Benchmark for skutterudite Sn3Ir2Se3 (R-3)

Density. Calculations give 8.95 g/cm³ with r2SCAN+rVV10 and 8.85 g/cm³ with r2SCAN. Measurements give 9.054 g/cm³ (rhombohedral, calculated from X-ray cell).